{"compound": "Cd4Se3S", "space_group": "Pm-3m, cubic", "system": "+2% biaxial strain in the (001) plane, other dimensions held", "method": "PBEsol", "theoretical VBM–CBM gap [eV]": 0.00}
{"compound": "MnCl2", "space_group": "C2/m, monoclinic", "method": "rev-vdW-DF2", "theoretical VBM–CBM gap [eV]": 1.68}
{"compound": "bcc Sb", "method": "LDA", "remark": "doubtful: it includes the strain energy of another functional's geometry", "total-energy difference E − E_R-3m [meV atom⁻¹]": 183.8}
{"compound": "Fe3TlTe3", "space_group": "P63/m, hexagonal", "method": "WC", "DOS within ~0.4 eV of EF [states/eV per atom]": 0.677, "spin polarisation in the vicinity of the Fermi level [%]": 34.19, "highest spin moment of any atom [μ_B]": 2.033}